Simulation summary

formula; symmetry; method; remark; result
Ti₅V₆O₁₆; R3̄m, rhombohedral; r²SCAN+U; -; energy of formation -2.77 eV/atom
Nb3N4; P63/m; DFT-r2SCAN; -; energy of formation -1.17 eV/atom
Ti₂MoFe₆; R3̄m, rhombohedral; DFT-PBEsol; the magnetic order is undecided; net moment 0.00 μB/atom
Mg₃In₂Si₃O₁₂; Ia3̄d, cubic; DFT-r2SCAN; -; volume 10.7 Å³/atom